Computed values

formula, symmetry, system, functional, remark, result
Si at the Σ17 (410)[001] symmetric tilt grain boundary in fcc Cu, -, one solute atom per 0.79 nm², RPBE, only its sign in r2SCAN was checked against measurements, "Rice-Wang embrittlement energy per solute atom, signed negative for embrittlers and positive for cohesion enhancers, solute not redistributed after cleavage 0.12 eV"
isolated Rh adatom at a close-packed step edge of Ir(100), -, -, transition-state theory on RPBE with r²SCAN+rVV10's prefactor, the same calculation in r2SCAN+rVV10 missed its lab check on barriers, on-terrace surface-diffusion hopping rate per path at 25 °C 0.0011 s⁻¹; on-terrace surface-diffusion hopping rate per path at 100 °C 1.3 s⁻¹; on-terrace surface-diffusion hopping rate per path at 250 °C 4600 s⁻¹; on-terrace surface-diffusion hopping rate per path at 400 °C 420000 s⁻¹
Mo, Im-3m, "Al on one Mo site paired with F displaced from the center of a second, vacant Mo site, 108-site supercell, pair separation 2.45 Å, lattice-site separation 2.73 Å, 1 common host neighbor, F coordinated by 4 Mo", RPBE on rescaled r²SCAN geometries, the same calculation in r2SCAN missed its lab check on indium's pairs in Cu and Ag; may include binding to the vacancy beside F, binding energy (positive for attraction) 0.255 eV
S substituting for Ti at the coincidence interface of C54 TiSi2(001) with Ti-terminated TiN(111), -, "substituting for Ti 0.7 Å from the interface plane, one solute atom per 1.38 nm², matched at 7:19 surface cells, rotated by 4.2°, TiN strained by -3.1% and -3.6%, with a the shortest axis and c the longest", r²SCAN, "not checked against measurements; an idealized interface, with no sites tried inside the TiN; may not be fully relaxed; the host has moments that may be an artifact; the interface was relaxed in a higher electronic state", "segregation energy E_seg (zero: solute substituting in bulk TiSi2, negative: bound) -3.30 eV"